Calculated properties

With PET-OMat-S (machine-learned potential), we obtain for TeSe (P4/mmm) a mixing enthalpy (reference states: Te and Se, both in space group Cmmm) of -31.27 meV atom⁻¹.

With PET-OMat-S (machine-learned potential), we obtain for TeSe$_3$ (Cmmm, no. 65) a mixing enthalpy (reference states: Te and Se, both in space group Cmmm) of -31.86 meV atom⁻¹.